formula & case & method & electron affinity [eV] \\
\hline
thortveitite-type V$_{2}$Cd$_{2}$O$_{7}$(110) surface & 11.1 Å thick film & r2SCAN & 4.54 \\